DFT results

MS0 gives the point defect Rh$_\text{In}$ in B2 PdIn (12.5% Rh) a density of states within about 0.4 eV of the Fermi energy of 0.381 states/eV per atom.
DFT-PBEsol gives K on the Rb site in rubidium zirconium bromide Rb2ZrBr6 (I4/m) (1 in 8) a substitutional energy of 0.16 eV.
DFT-HSE06 gives the point defect S$_\text{Te}$ (12-fold site) in keithconnite (Pd$_{20}$Te$_{7}$) (1 in 14) (remark: doubtful: it includes the strain energy of another functional's geometry) a substitutional energy of 1.70 eV.
DFT-HSE06 gives the Nb$_{5}$Ge (010) surface (#65) (20.3 Å film) a density of states within about 0.2 eV of the Fermi energy of 0.689 states/eV per atom.
DFT-PBEsol predicts that the BaAg$_{2}$GaSn (100) surface (#129) (7.1 Å film) has a workfunction of 3.52 eV.
DFT-HSE06 predicts that the EuCdSn (10$\bar{1}$0) surface (#186) (12.7 Å film) has a degree of spin polarisation around E$_{F}$ of 27.67 % and a max. atomic spin moment m$_{s}$ of 7.092 μ_B.
DFT-r2SCAN predicts that the CoPd$_{3}$ (11$\bar{2}$0) surface (#166) (6.7 Å film) has a magnetic moment per atom of 0.77 μ_B/atom.
DFT-r2SCAN gives the KFeCl$_{4}$ (001) surface (#14) (9.7 Å film) a surface energy of 0.07 J/m^2.